Calculated properties

Li7NpSe6 (space group R3) was studied in r²SCAN, where its in-plane (ab) electron effective mass equals 4.0 m0 and its electron m* (∥ c) equals 13 m0.

Within r2SCAN+U+rVV10, K3VCl6 (space group P21/c, no. 14) is found to have an effective mass of electrons at an angle of 19° to the normal of the (100) plane of 20 m0 and a me* along b of 35 m0.

Cs3SbCl2F6 (space group C2/m) was studied in r²SCAN, where its me* along b equals 1.1 m0, its effective electron mass at 2° to the c direction equals 1.2 m0 and its effective mass of electrons at an angle of 2° to the normal of the (100) plane equals 1.6 m0.

Within r2SCAN+U+rVV10, MnPdCl6 (space group P-31m, no. 162) is found to have an in-plane (ab) electron effective mass of 6.1 m0 and an electron m* (∥ c) of 1.8 m0.

C15H19ClO3 (space group P-1, no. 2) was studied in r2SCAN+rVV10, where its me* at 2° from a equals 4.7 m0 and its electron m* at 12° relative to [01−1] equals 47 m0.

Ni2(OH)3Cl (space group R-3m, no. 166) was studied in r2SCAN+U, where its in-plane (ab) electron effective mass equals 4.6 m0 and its electron m* (∥ c) equals 5.2 m0.

Within r²SCAN, La2ZnSnS5 (space group Cmc21) is found to have an electron effective mass along the a axis of 0.68 m0, an electron m* (∥ c) of 1.3 m0 and a me* along b of 1.9 m0.

LiMn3CrO8 (space group R3m, no. 160) was studied in r2SCAN+U, where its in-plane (ab) electron effective mass equals 1.3 m0 and its electron m* (∥ c) equals 1.1 m0.

ScVNi2Sn2 (space group Pmn21, no. 31) was studied in r²SCAN, where its electron m* (∥ c) equals 0.91 m0, its electron effective mass along the a axis equals 1.4 m0 and its me* along b equals 2.8 m0.

Within r²SCAN, Na4Sc3PuS8 (space group R-3m, no. 166) is found to have an in-plane (ab) electron effective mass of 3.6 m0 and an electron m* (∥ c) of 19 m0.

Within r2SCAN+U, Sr2NiSbO6 (space group I4/m, no. 87) is found to have an in-plane (ab) electron effective mass of 3.8 m0 and an electron m* (∥ c) of 1.3 m0.

Within r2SCAN+rVV10, TlPdUSe3 (space group Cmcm) is found to have an electron effective mass along the a axis of 1.4 m0, a me* along b of 7.2 m0 and an electron m* (∥ c) of 15 m0.

Within r²SCAN, antimony(III) sulfate (space group P21/c, no. 14) is found to have an effective mass of electrons at an angle of 3° to the normal of the (100) plane of 1.3 m0, a me* along b of 1.7 m0 and an effective electron mass at 3° to the c direction of 14 m0.

Within r2SCAN+rVV10, Ca2PbGeCl8 (space group P2/m, no. 10) is found to have a me* along b of 0.35 m0, an effective electron mass at 10° to the c direction of 1.0 m0 and an effective mass of electrons at an angle of 10° to the normal of the (100) plane of 8.0 m0.

Within r²SCAN, monoclinic cadmium orthotellurate is found to have an effective electron mass along c* of 0.21 m0, a me* along b of 0.22 m0 and an electron effective mass along the a axis of 0.22 m0.

Within r2SCAN+rVV10, Rb3Sc3ZrSe8 (space group R-3m) is found to have an in-plane (ab) electron effective mass of 0.71 m0 and an electron m* (∥ c) of 1.4 m0.